Simulation summary

Task: estimate the r²SCAN+rVV10 result for Rb<sub>2</sub>CuVS<sub>4</sub> (Fddd, No. 70).
Answer: gap slope with pressure 9.9 meV/GPa, calculated gap slope with log volume -0.23 eV, calculated least direct gap slope with log volume -0.32 eV and hydrostatic bulk modulus 22.9 GPa

Q: What does r²SCAN+U give for Cr2TiO5 (Cmcm)?
A: The gap slope with pressure is 10.4 meV/GPa, the calculated gap slope with log volume is -1.96 eV, the calculated least direct gap slope with log volume is -1.96 eV, the log moment slope with log volume is 0.17 and the hydrostatic bulk modulus is 189 GPa.

Q: What does r²SCAN+rVV10 give for Sr4BiSbO (Cmcm)?
A: The gap slope with pressure is -31.9 meV/GPa, the calculated gap slope with log volume is 1.40 eV, the calculated least direct gap slope with log volume is 1.47 eV and the hydrostatic bulk modulus is 43.8 GPa.

Q: What does r2SCAN give for LiSr<sub>3</sub>NbO<sub>6</sub> (R-3c, No. 167)?
A: The gap slope with pressure is 5.1 meV/GPa, the calculated gap slope with log volume is -0.51 eV, the calculated least direct gap slope with log volume is -0.51 eV and the hydrostatic bulk modulus is 101 GPa.

Task: estimate the r²SCAN+rVV10 result for C<sub>17</sub>H<sub>19</sub>ClN<sub>2</sub>O<sub>3</sub> (C2, No. 5).
Answer: gap slope with pressure -10.2 meV/GPa, calculated gap slope with log volume 0.17 eV, calculated least direct gap slope with log volume -0.17 eV and hydrostatic bulk modulus 16.1 GPa

Task: estimate the r2SCAN result for BaMn<sub>2</sub>AsP (I4mm, No. 107).
Answer: gap slope with pressure -48.8 meV/GPa, calculated gap slope with log volume 2.55 eV, calculated least direct gap slope with log volume 1.88 eV, log moment slope with log volume 0.38 and hydrostatic bulk modulus 52.2 GPa

Q: What does r²SCAN+rVV10 give for Ba<sub>2</sub>SbI (R-3m, No. 166)?
A: The gap slope with pressure is -119 meV/GPa, the calculated gap slope with log volume is 2.76 eV, the calculated least direct gap slope with log volume is 2.65 eV and the hydrostatic bulk modulus is 23.2 GPa.

Q: What does r2SCAN give for Zn2ScSbO6 (R3)?
A: The gap slope with pressure is 34.6 meV/GPa, the calculated gap slope with log volume is -6.48 eV, the calculated least direct gap slope with log volume is -6.46 eV and the hydrostatic bulk modulus is 187 GPa.

Q: What does r²SCAN+U give for Mg<sub>14</sub>MnVO<sub>16</sub> (P4/mmm, No. 123)?
A: The gap slope with pressure is 39.9 meV/GPa, the calculated gap slope with log volume is -6.68 eV, the log moment slope with log volume is 0.07 and the hydrostatic bulk modulus is 167 GPa.

Q: What does r²SCAN+rVV10 give for C8H7CoNO5 (P-1)?
A: The gap slope with pressure is -30.8 meV/GPa, the calculated gap slope with log volume is 0.71 eV, the calculated least direct gap slope with log volume is 0.71 eV, the log moment slope with log volume is -0.02 and the hydrostatic bulk modulus is 23.2 GPa.

Q: What does r2SCAN give for La<sub>4</sub>Zr<sub>3</sub>O<sub>12</sub> (P-1, No. 2)?
A: The gap slope with pressure is 15.2 meV/GPa, the calculated gap slope with log volume is -2.32 eV, the calculated least direct gap slope with log volume is -2.37 eV and the hydrostatic bulk modulus is 153 GPa.

Q: What does r²SCAN+U give for BiFe<sub>2</sub>InO<sub>6</sub> (R3, No. 146)?
A: The gap slope with pressure is 8.6 meV/GPa, the calculated gap slope with log volume is -1.31 eV, the calculated least direct gap slope with log volume is -1.31 eV, the log moment slope with log volume is 0.15 and the hydrostatic bulk modulus is 152 GPa.